Computed values

When the gas-phase protolysis Ru(EtCp)(dmpd) + HCOOH → Ru(HCOO)(dmpd) + EtCpH (EtCpH: 1-ethylcyclopentadiene, dmpd: 2,4-dimethylpentadienyl) is calculated with PBE0-D3(BJ)//ωB97X-D3(BJ) (remark: the same calculation in ωB97M-V missed its lab check on activation energies; the saddle lies below the separated products), the activation enthalpy at 298 K (from separated reactants, singlet path) is 151.5 kJ/mol.
When the nitrogen–lithium complex (N_O–Li_i) in quartz (silica) [P3221] (charge +1, spin 1/2, about C1 symmetry, nucleus: Si with 3 O at 1.59 to 1.64 Å, 1 N at 1.72 Å and 1 Li at 2.58 Å, 1.72 Å from the atom with the most spin) is calculated with r2SCAN on HSE06 geometries, the net spin on the atom (in its Voronoi cell) is 0.002 electrons.
When O vacancy in amorphous In–Mg–Zn–O with a cation ratio In:Mg:Zn of 3:1:2 is calculated with DD-PBE0 (remark: a learned potential made the glass; leaves out levels buried in the valence band; some of its traps are shallow in r2SCAN, and may ionise in a larger cell), the standard deviation over sites of the filled Kohn-Sham defect level (charge 0) is 0.37 eV.
When the reaction C2H5* + H* → C2H6(g) (recombinative desorption) at two top atoms that face each other across a trough (Ga-C2H5 and Sb-H) on GaSb (110) surface, otherwise clean (1.58 nm² cell) is calculated with HSE06-D3(BJ)//r2SCAN+rVV10 (remark: not checked against measurements), the reaction energy (to the separated products) is -0.65 eV, the reaction energy (to the adsorbed products, before desorption) is -0.97 eV and the desorption energy of the gaseous product is 0.32 eV.
When V_O + 2 H near the a-Hf0.5Zr0.5O2/a-SiO2 interface (1.2 Å into the amorphous Hf0.5Zr0.5O2 from interface 1) is calculated with DFT-HSE06 (remark: one site in one model; not checked against measurements), the binding energy (positive if bound) relative to 2 separate atoms of interstitial H 4.5 Å into the amorphous Hf0.5Zr0.5O2 (Fermi level at the CBM of amorphous Hf0.5Zr0.5O2) is -4.75 eV.
When an ordered monolayer of the phosphonic acid C12H11O3P (R-PO(OH)2 → RPO3H* + ½ H2, R = biphenyl-4-yl) on bare Pt(111) surface (5 molecules per nm², 2 per cell) is calculated with r2SCAN+rVV10 on rev-vdW-DF2 geometries (remark: not checked against measurements; includes a rearrangement of the surface), the reaction energy per molecule (from the uncoated surface and the gas, negative if favourable) is -1.71 eV.
We ran rev-vdW-DF2 on an ordered monolayer of the thiol C6H6S (R-SH → RS* + H*, R = phenyl, H* on a surface anion) on bare (101)-oriented anatase TiO2 substrate (5.17 molecules per nm², 2 per cell) (remark: not checked against measurements; not every molecule is bonded to the surface; protons moved, so the layer isn't quite the equation's product) and found that its reaction energy per molecule (from the uncoated surface and the gas, negative if favourable) is -0.74 eV and its reaction energy per area (from the uncoated surface and the gas, negative if favourable) is -3.8 eV/nm².
We ran ωB97M-V//ωB97X-D3(BJ) on the entrance-channel complex of gas-phase protonolysis, WO2Cl2 + HN(CH3)2 → WO2(N(CH3)2)Cl + HCl (singlet) (remark: not checked against measurements) and found that its enthalpy at 298 K relative to the separated reactants is -106.6 kJ/mol.
We ran DD-r2SCAN on the phosphorus–silicon complex (P_Si–Si_Hf) in zircon-type hafnium silicate (in its lowest form at each charge) (remark: not checked against measurements) and found that its relaxation volume (charge 0) is -1.3 Å³.
When the aqueous cleavage of the Si-O bond of Si(OSi(OH)3)F2-OSi(OH)3 (a cluster model of SiO2) by acid hydrolysis with H3O⁺ (3 further explicit waters, etchant at 1 mol/L, associative path) is calculated with PBE0-D3(BJ)/SMD//B3LYP-D4 (remark: this method missed its lab check; probably too high, as the hydronium must stay beside the bond), the Gibbs energy barrier at 25 °C (largest rise from the reactants or any minimum reached first) is 78.7 kJ/mol and the log10 of the Eyring rate per bond in s⁻¹ (25 °C, 1 mol/L of etchant) is -1.0.
When Rh-doped Σ11 (332)[1-10] symmetric tilt grain boundary in bcc Mo (one solute atom per 0.93 nm²) is calculated with DFT-PBEsol (remark: only its sign in r2SCAN was checked against measurements), the Rice-Wang change in the work of separation per solute atom (negative if embrittling) (solute at its most stable site on either fracture surface) is 0.33 eV.
When RhCl2* → RhCl* + Cl* on Rh(100) is calculated with rev-vdW-DF2 (remark: this method missed its lab check), the activation barrier from the adsorbed reactant is 0.20 eV.